Calculated properties

With r²SCAN, we obtain for orthorhombic intermetallic RuNiCu (Imm2, #44) (+2.4% uniaxial strain along [010], other dimensions held) a mean distance to the nearest neighbour of 2.529 Å, a shortest distance from Cu to its first shell of neighbours of 2.529 Å and a longest distance from Cu to its first shell of neighbours of 2.617 Å.
Calculations on cubic intermetallic TaPt3 (Fm-3m, #225) (on the lattice of TaCu3) with r²SCAN yield a mean distance to the nearest neighbour of 2.566 Å and a mean distance from the Pt site to its 8 nearest neighbours of 2.566 Å.
With r2SCAN+rVV10, we obtain for tetragonal copper tin oxide (CuSn3O4) (P4mm, #99) (+2% biaxial strain in the (001) plane, other dimensions held) a mean distance to the nearest neighbour of 2.135 Å, a shortest distance from Cu to its first shell of neighbours of 1.959 Å and a longest distance from Cu to its first shell of neighbours of 1.967 Å.
With PBEsol, we obtain for orthorhombic intermetallic Fe5Co6Ga (Cmmm, #65) (+1.5% shear strain between [001] and [010]) a mean distance to the nearest neighbour of 2.404 Å, a shortest distance from Fe to its first shell of neighbours of 2.384 Å and a longest distance from Fe to its first shell of neighbours of 2.464 Å.